| compound | space group | theory | remark | result |
|---|---|---|---|---|
| Y2MgS3 | I4/mmm | HSE06 | - | calculated energy gap 0.00 eV |
| ScNi2Ir | P4/mmm | r2SCAN | - | wavelength of the reflectance dip 670 nm; reflectance at the dip minimum 55 % |
| Co2Pd | Pnma | r2SCAN | metallic, and in good metals electrons carry most of the heat | bulk/shear modulus ratio 3.28; longitudinal elastic wave velocity (vl) 5.18 km/s; transverse sound velocity 2.41 km/s; vm 2.71 km/s; Debye temperature TD 350 K; amorphous limit of the lattice thermal conductivity 1.0 W m-1 K-1 |
| Ba5Ga5Sn | P-6m2 | r2SCAN | - | mean Ba Bader volume 30.6 Å3; mean Ga Bader volume 26.4 Å3; mean Sn Bader volume 60.1 Å3 |
| V6RuIr5 | P2/m | r2SCAN | - | Fermi-level density of states g(EF) in the presence of SOC 0.84 per eV per atom; SOC-corrected cohesive energy 5.99 eV per atom |
| RbP11 | P2_1/m | r2SCAN+rVV10 | - | enthalpy of formation -0.16 eV per atom |
| Y2Pd6Si | Fm-3m | r2SCAN | - | mean Y Bader volume 14.5 Å3; mean Pd Bader volume 20.0 Å3; mean Si Bader volume 9.2 Å3 |
| FeNiIr4Ga2 | P4/mmm | r2SCAN | - | net magnetization 0.70 T; spin polarisation P(EF) -64 % |